DFT results

compound	space group	functional	net magnetization [μ_B/atom]
Mg30CoSnO32	P4/mmm, #123	r²SCAN+U	0.00
Rb4AgNp3O12	Im-3m, #229	r²SCAN+U	0.00
V5Mo6Mn	Immm, #71	r2SCAN	0.04
Y3Ga3Al2	Cmcm	r2SCAN	0.14
NiPtRhO6	P-31c, #163	r²SCAN+U	0.11
Mo2(PO4)3	P-1	r²SCAN+U	0.00
Cs3LaNp2Te6	C2/m	r²SCAN+rVV10	0.00
CrMn6Ge6	P6/mmm, #191	r2SCAN	0.76
Ba2CoF6	P-1, #2	r²SCAN+U	0.00
LiCe3S6	Cmc21	r2SCAN	0.00
SrLaCuOsO6	P1, #1	r2SCAN	0.00
Ru2CuZn9	P4/mmm	r2SCAN	0.00
V2Mn2Ga	I4mm, #107	r2SCAN	0.22
SrPuNbO6	P-31c, #163	r2SCAN	0.00
Ba2Cu2CoAmO7	Pmmm, #47	r²SCAN+U	0.57
Li2Mn3CrO8	C2/m	r²SCAN+U	0.50
Sc2CrAuC	P4/mmm, #123	r2SCAN	0.49
BaSrCeCrO6	P1, #1	r²SCAN+U	0.00
Mg2Fe3P	R-3m, #166	r2SCAN	0.00
CeHO	P4/nmm, #129	r2SCAN	0.33
Tl3CuCd2F9	C2/m, #12	r²SCAN+U	0.00
Ba4PdTeI2	P2/m, #10	r²SCAN+rVV10	0.20
Ca3NiAg	P2_1/m, #11	r2SCAN	0.00
YNbGe	I4/mmm, #139	r2SCAN	0.00
EuIr2GeSi	I4mm, #107	r2SCAN	1.38
Cu5NiS4	Pmmn, #59	r2SCAN	0.00
Ta3Fe2Ru	P4/mmm	r2SCAN	0.43
NbNi7As2	I4/mmm, #139	r2SCAN	0.10
Ba2MnNpS6	C2/m, #12	r2SCAN	0.60
Sr2Ca3Sb3	P63/mcm	r²SCAN+rVV10	0.11
Mn7GeN2	P4/mmm, #123	r2SCAN	0.26
Sc3Fe2Ge3	Cmcm, #63	r2SCAN	0.00